Computed values

MgAu₂F₁₂ [P4̄m2] / HSE06+D3 / calculated density: 4.598 g/cc / average nearest-neighbor distance ⟨d_NN⟩: 1.931 angstrom / lattice parameter along the a axis: 5.956 angstrom / cell length c: 6.580 angstrom / mean distance d_avg of the 8 nearest atoms from the Mg site: 2.324 angstrom
C₁₀H₁₂N₂O₈Te₂ [P1̄] / HSE06+D3 / calculated density: 2.426 g/cc / average nearest-neighbor distance ⟨d_NN⟩: 1.259 angstrom / lattice parameter along the a axis: 6.525 angstrom / lattice constant b: 7.214 angstrom / cell length c: 8.587 angstrom / mean distance d_avg of the 3 nearest atoms from the Te site: 1.825 angstrom